First-principles data

## α-cristobalite SiO2(101) slab bearing 4.9 single silanols (≡Si-OH) per square nanometer of surface, band of the symmetric C-H stretch of CH3 bonded to Si (3 modes per cell) at the reacting site before the step O-SiMe3* + GaMe3 → O-GaMe2* + SiMe4 (earlier: SiMe3(NMe2) binds at O-H and loses NMe2 as HNMe2), in-plane cell area of 1.6 nm²
r²SCAN+rVV10 results
remark: not checked against measurements
IR intensity per cell from the dynamic dipole normal to the surface: 2.2 km/mol